First-principles data

Crystal, Functional, Remark, Result
an O vacancy in amorphous In-Si oxide (In:Si = 14:1), DD-PBE0, a learned potential made the glass; not checked against measurements, "standard deviation over sites of the lowest single-hop vacancy migration barrier, charge +2 0.43 eV"
"H_i defect in amorphous In-Sn-Zn oxide, cation ratio In:Sn:Zn = 1:1:1", hybrid DFT (HSE06), a learned potential made the glass; not checked against measurements; only 5 of 18 sites gave a value; a larger cell would probably lower r2SCAN's barrier at some sites, "standard deviation over sites of the lowest single-hop barrier, charge -1, from H on metal to a hydroxyl 0.27 eV"
H_i in a-In-Sb-O (In:Sb = 5:1), DD-PBE0, a learned potential made the glass; not checked against measurements; in r2SCAN it would probably ionise first at some sites, "SD over sites of the lowest one-hop barrier, H moving among the metal atoms, q = -1 0.13 eV"
F on O's site in amorphous In-Ga oxide (In:Ga = 1:1), DD-PBE0, a learned potential made the glass; not checked against measurements; a lower hop is often missed; one hop doesn't show how mobile it is, "σ(Ea) over sites, lowest single hop of F, q = +1 0.72 eV"
interstitial H in amorphous In-Ti oxide (In:Ti = 5:1), HSE06 (relaxed in HSE06), a learned potential made the glass; not checked against measurements; only 6 of 18 sites gave a value, "standard deviation over sites of the lowest single-hop barrier, charge -1, from H on metal to a hydroxyl 0.37 eV"
interstitial H in amorphous In-Y oxide (In:Y = 5:1), DD-PBE0, a learned potential made the glass; not checked against measurements; only 4 of 12 sites gave a value; a larger cell would probably lower r2SCAN's barrier at some sites, "standard deviation over sites of the lowest single-hop barrier, charge -1, from H on metal to a hydroxyl 0.43 eV"
H_i in a-In-Si-O (In:Si = 5:1), HSE06 (relaxed in HSE06), a learned potential made the glass; not checked against measurements; only 6 of 18 sites gave a value; in r2SCAN it would probably ionise first at some sites; a larger cell would probably lower r2SCAN's barrier at some sites, "standard deviation over sites of the lowest single-hop barrier, charge -1, from H on metal to a hydroxyl 0.41 eV"
"O_i defect in amorphous In-Ga-Zn oxide, cation ratio In:Ga:Zn = 2:1:1", DFT (r2SCAN), a learned potential made the glass; not checked against measurements; it may sooner change its charge at most sites; a lower hop is often missed, "standard deviation over sites of the lowest single-hop barrier (charge -2, the spare oxide ion moves on) 0.31 eV; standard deviation over sites of the lowest single-hop barrier (charge 0, the O-O bond passes to another pair of O) 0.25 eV"
Cl_i in a-Ga-Zn-O (Ga:Zn = 5:1), HISS, a learned potential made the glass; not checked against measurements; a lower hop is often missed; one hop doesn't show how mobile it is, "σ(Ea) over sites, lowest single hop of Cl, q = -1 0.53 eV"
low-density amorphous InGaZnO4 (mass density 4.75 g/cm³) containing an O_i defect, HSE06 (relaxed in HSE06), a learned potential made the glass; not checked against measurements; a lower hop is often missed, "standard deviation over sites of the lowest single-hop barrier (charge -2, the spare oxide ion moves on) 0.26 eV"
interstitial H in amorphous In-Nb oxide (In:Nb = 5:1), HSE06 (relaxed in HSE06), a learned potential made the glass; not checked against measurements, "std. dev. over sites of the lowest single-hop barrier for the proton to move to another O, charge +1 0.27 eV"
"Cl_i defect in amorphous In-Ga-Zn oxide, cation ratio In:Ga:Zn = 1:1:4", HSE06 (relaxed in HSE06), a learned potential made the glass; not checked against measurements; a lower hop is often missed; one hop doesn't show how mobile it is, "σ(Ea) over sites, lowest single hop of Cl, q = -1 0.67 eV"
H_i in a-Sn-Zn-O (Sn:Zn = 1:2), HISS, a learned potential made the glass; not checked against measurements, "std. dev. over sites of the lowest single-hop barrier for the proton to move to another O, charge +1 0.39 eV"
an O vacancy in amorphous In-Sn-Zn oxide (In:Sn:Zn = 3:1:2), DD-PBE0, a learned potential made the glass; not checked against measurements; only 6 of 24 sites gave a value; in r2SCAN it would probably ionise first at most sites; a larger cell would probably lower r2SCAN's barrier at most sites, "standard deviation over sites of the lowest single-hop vacancy migration barrier, charge 0 0.91 eV"
interstitial F in amorphous In-Ga oxide (In:Ga = 3:1), HISS, a learned potential made the glass; not checked against measurements; a lower hop is often missed; one hop doesn't show how mobile it is, "σ(Ea) over sites, lowest single hop of F, q = -1 0.49 eV"